Simulation summary

ordered MoGe0.5Si1.5(0 1 0) (space group Amm2, No. 38), 4.6 Å thick; PBEsol; density of states N(E) averaged over approximately E_F ± 0.2 eV: 0.684 states/eV per atom
ordered Hf0.5Ti0.5Si(1 0 0) (space group Pmn21, No. 31), 7.4 Å thick; revPBE; density of states N(E) averaged over approximately E_F ± 0.2 eV: 0.616 states/eV per atom